Simulation summary

When MgCdGe2P3As (P1) (+1.5% uniaxial strain along [010]) is calculated with HSE, the calculated electronic band gap is 1.87 eV.
We ran HSE on LiZn2ScO4 (I-42m) (with the lattice vectors of LiZn2AlO4) and found that its calculated electronic band gap is 4.67 eV.
We ran HSE on Al3P2Sb (I-4m2) (+2% biaxial strain in (001), no Poisson relaxation) and found that its calculated electronic band gap is 1.77 eV.
We ran M08-SO on Cs2RbAlCl6 (Fm-3m) and found that its calculated electronic band gap is 8.11 eV.
We ran GGA-PBEsol on RbSrMgIn (F-43m) and found that its calculated electronic band gap is 0.00 eV.
When GaAl2P3 (C222) is calculated with GGA-PBEsol, the calculated electronic band gap is 1.47 eV.
When Y2Pt3PdZn2 (P3m1) is calculated with AM05, the calculated electronic band gap is 0.00 eV.
When Co2ZnSi (Cmmm) is calculated with rMS-RPBEl, the calculated electronic band gap is 0.00 eV.
We ran HSE on Hf2TaWC4 (I4/mmm) and found that its calculated electronic band gap is 0.00 eV.
When HfCu4Au (F-43m) (with the lattice vectors of HfNi4Au) is calculated with HSE, the calculated electronic band gap is 0.00 eV.
We ran HSE on Nb2Mn (I4/mmm) and found that its calculated electronic band gap is 0.00 eV.
When MgScAu2 (Fm-3m) is calculated with SOGGA, the calculated electronic band gap is 0.00 eV.